DFT results

single NH3 molecule on freestanding graphene with a pore formed by removing one six-carbon ring and substituting N for the 6 edge atoms; transition-state theory on r2SCAN+rVV10 (remark: not checked against measurements; rough, by a factor of ten or more; no tunnelling); base-10 logarithm of the membrane-crossing rate per opening in s⁻¹ from the gas phase at 1 bar and 25 °C: 3.4; common logarithm of the kinetic prefactor in s⁻¹ for transmission through one opening from gas at 1 bar and 25 °C: 3.5; base-10 logarithm of the membrane-crossing rate per opening in s⁻¹ from the gas phase at 1 bar and 400 °C: 4.2; common logarithm of the kinetic prefactor in s⁻¹ for transmission through one opening from gas at 1 bar and 400 °C: 4.3
reaction cyclo[CH2CH2CH2CHCHCH]* → chd* + H* on Al-terminated Al3Ti(110), chd: 1,3-cyclohexadiene; RPBE//rev-vdW-DF2 (remark: not checked against measurements); ΔE_rxn (species adsorbed separately): 0.84 eV